- ScInN2 [#164]: DFT (LDA) hole mass (harmonic mean over directions) 0.412 m_e